Computed values

When the reaction Hf(NMe2)4 → HfC8H24N4(H)* (in which the surface's O-H bond parts, with what it took from the surface in brackets; Hf(NMe2)4 = tetrakis(dimethylamido)hafnium) at a full inhibitor layer of butanethiol (bound by BuSH + OH* → C4H9S* + H2O; 3.3 per nm²), less one molecule per cell, on amorphous HfO2 with 6.7×10¹⁴ OH/cm² (surface cell area 1.19 nm²) is calculated with r2SCAN+rVV10 (remark: not checked against measurements; from a constrained structure, not a true saddle; one patch of a glass that a learned potential made), the transition-state energy (relative to the separated reactants) is -1.02 eV and the shift of the transition-state energy by the inhibitor (inhibited less uninhibited surface, each at its best site) is 1.43 eV. When the gas-phase reaction TiHI3 → TiI2 + HI is calculated with transition-state theory on PBE0-D3(BJ) (remark: not checked against measurements; the saddle lies below the separated products; the functionals disagree widely; the products need a change of spin), the log10 of the high-pressure rate constant in s⁻¹ (200 °C) is -5.4, the log10 of the high-pressure rate constant in s⁻¹ (300 °C) is -1.9 and the log10 of the high-pressure rate constant in s⁻¹ (400 °C) is 0.6.